DFT results

Calculations on monoclinic CuSr11Ba24O36 [Pm] with r2SCAN0 yield a crystal density of 5.75 g/cm³ and an energy relative to competing phases of 41 meV/atom. With r²SCAN, we obtain for tetragonal Cr3Mo4 [I4/mmm] (without spin polarization) a crystal density of 9.21 g/cm³, a cohesive energy (E_coh) of 4.51 eV/atom and an electronic DOS g(EF) of 0.656 per eV per atom. With r²SCAN, we obtain for orthorhombic Ru48CoW15 [Fmm2] a crystal density of 14.23 g/cm³, an energy relative to competing phases of 9 meV/atom, a cohesive energy (E_coh) of 6.70 eV/atom and an electronic DOS g(EF) of 0.93 per eV per atom. With r²SCAN, we obtain for chalcopyrite MgGeP2 a crystal density of 2.99 g/cm³, an energy relative to competing phases of 5 meV/atom and a cohesive energy (E_coh) of 3.50 eV/atom. Measurements on MgGeP2 (sphalerite, F-43m) find a density of 2.92 g/cm³ (298 K, X-ray). With r2SCAN+rVV10, we obtain for double perovskite ReBa2LiO6 a crystal density of 7.10 g/cm³, an energy relative to competing phases of -99 meV/atom and a cohesive energy (E_coh) of 5.77 eV/atom. Calculations on Ti2AlC MAX phase [P63/mmc] with r²SCAN yield a crystal density of 4.04 g/cm³, a cohesive energy (E_coh) of 5.94 eV/atom and an electronic DOS g(EF) of 0.311 per eV per atom. When Ti2AlC (P63/mmc) is measured, the density is 4.1 g/cm³ (211 MAX phase). With r2SCAN+rVV10, we obtain for monoclinic Mo2VO8 [C2/m] a crystal density of 4.35 g/cm³, an energy relative to competing phases of 56 meV/atom, a cohesive energy (E_coh) of 5.81 eV/atom and an electronic DOS g(EF) of 0.10 per eV per atom. Calculations on triclinic ZnIr17La27 [P1] with r²SCAN yield a crystal density of 9.72 g/cm³, an energy relative to competing phases of 20 meV/atom, a cohesive energy (E_coh) of 5.79 eV/atom and an electronic DOS g(EF) of 0.79 per eV per atom. With r2SCAN+rVV10, we obtain for monoclinic Ni2TaTe3 [P2_1/m] a crystal density of 8.28 g/cm³, an energy relative to competing phases of 2 meV/atom, a cohesive energy (E_coh) of 4.66 eV/atom and an electronic DOS g(EF) of 0.38 per eV per atom. With r²SCAN, we obtain for orthorhombic YAsTe [Pnma] (without spin polarization) a crystal density of 6.34 g/cm³ and a cohesive energy (E_coh) of 4.45 eV/atom. Calculations on tetragonal BiNbTi2 [P4_2/mmc] with r²SCAN yield a crystal density of 8.74 g/cm³, an energy relative to competing phases of 77 meV/atom, a cohesive energy (E_coh) of 4.63 eV/atom and an electronic DOS g(EF) of 0.75 per eV per atom. Calculations on monoclinic SnGaCa2N [P2_1/m] with r²SCAN yield a crystal density of 4.38 g/cm³, an energy relative to competing phases of 80 meV/atom, a cohesive energy (E_coh) of 3.75 eV/atom and an electronic DOS g(EF) of 0.21 per eV per atom.